DFT results

## SiNF (space group P3̄m1, trigonal)
r2SCAN meta-GGA results
clamped-ion permittivity ε∞ computed with the r2SCAN functional: 2.80

## Ta₂RuPtAlSb (space group R3m, rhombohedral)
HSE06 hybrid DFT results
calculated minimum direct energy gap: 1.24 eV
calculated band gap with SOC: 1.22 eV

## Al₃AsS₃ (space group Cmc2₁, orthorhombic)
r2SCAN meta-GGA results
formation energy per atom: -1.05 eV atom⁻¹

## PoO(TeO₃) (space group Pca2₁, orthorhombic)
DD-RSH-CAM with spin-orbit coupling results
calculated Eg^dir − Eg (DD-RSH-CAM): 0.04 eV

## LiWO₃(111) surface (space group P1̄, triclinic)
r2SCAN meta-GGA results
ionisation energy: 4.37 eV

## La2ThV2N6 (space group I4/mmm)
r2SCAN meta-GGA results
formation energy per atom: -1.61 eV atom⁻¹

## SnPO₄ (space group C2/m, monoclinic)
HSE06 hybrid DFT results
calculated E_gap: 4.65 eV

## 8H-carborundum (space group P6₃mc, hexagonal)
r2SCAN meta-GGA results
energy of the next band above the CBM at the same k-point, relative to the CBM: 0.21 eV
minimum splitting between the top two valence bands near the VBM: 0.00 eV
hole effective mass in the lightest direction: 1.15 mₑ
maximum eigenvalue of the hole effective-mass tensor: 1.32 mₑ
splitting between the spin-up and spin-down valence band maxima: 0.00 eV
VB1–VB2 splitting at the VBM: 0.00 eV
observed: SiC (6H, P63mc): hole mass = 1 m_e

## Ca3V2O8 (space group Fddd)
r2SCAN meta-GGA results
formation energy per atom: -3.09 eV atom⁻¹
observed: Ca3V2O8 (R3c): formation enthalpy = -3782.5 kJ/mol (298 K)

## KBa8Cu8P8 (space group P2/m)
r²SCAN+rVV10 results
formation energy per atom: -0.83 eV atom⁻¹

## CuAlBPN4 (space group I-4)
r2SCAN meta-GGA results
clamped-ion permittivity ε∞ computed with the r2SCAN functional: 5.44

## YWO₄(1̄11) surface (space group P1̄, triclinic)
r2SCAN meta-GGA results
ionisation energy: 4.92 eV

## perovskite strontium tin oxide (space group Pnma, orthorhombic)
r²SCAN+rVV10 results
formation energy per atom: -2.56 eV atom⁻¹

## TlYS₂ (space group R3̄m, rhombohedral)
r²SCAN+rVV10 results
shear modulus: 30 GPa
elastic modulus: 76 GPa

## W₇Zn (space group Im3̄m, cubic)
r2SCAN meta-GGA results
mass density: 17.95 g/cm3
formation energy ΔEcp relative to the most competing phases: 185 meV per atom
E_coh per atom: 6.97 eV atom⁻¹
DOS at the Fermi level: 0.64 per eV per atom

## NaLi₁₀Ca₄NbSi₄S₂₀ (space group I222, orthorhombic)
r²SCAN+rVV10 results
mass density: 2.37 g/cm3
formation energy ΔEcp relative to the most competing phases: 30 meV per atom
E_coh per atom: 4.31 eV atom⁻¹